{"compound": "In2ClBr", "space_group": "No. 38", "system": "2D slab, 2 layers", "method": "GLLB-SC", "conduction-band effective mass [m₀]": 0.30}
{"compound": "diplatinum silicide(10-10) surface", "space_group": "No. 189", "system": "11.2 Å film", "method": "PBEsol", "work function Φ [eV]": 5.20, "measured": "Pt2Si (I4/mmm): work function = 5.6 eV"}